{"compound": "Sr3Ca3As4P2", "space_group": "P-62m", "method": "r2SCAN meta-GGA", "average electron effective mass [m_e]": 0.23}
{"compound": "K3HF2", "space_group": "P-3m1", "method": "HSE06 hybrid DFT", "average electron effective mass [m_e]": 0.55}
{"compound": "AuAlS2", "space_group": "Pccm", "method": "r²SCAN+D3(BJ)", "average electron effective mass [m_e]": 0.34}
{"compound": "NaAgGa2O4", "space_group": "R-3m", "system": "1 + 1 superlattice", "method": "rMGGAC", "average electron effective mass [m_e]": 0.39}